Calculated properties

an O vacancy with added H near the interface of amorphous SiO2 on amorphous InGaZnO4 (model 2), 1.3 Å into the amorphous InGaZnO4 from interface 2
functional: HISS
remark: one site in one model; one charge is only metastable; the glass itself may hold the carrier; the passivant doesn't stay bonded at the defect; its depth differs with its charge; the same calculation in HSE06 missed its lab check
transition level above valence band of amorphous InGaZnO4 (+3/+1): 3.65 eV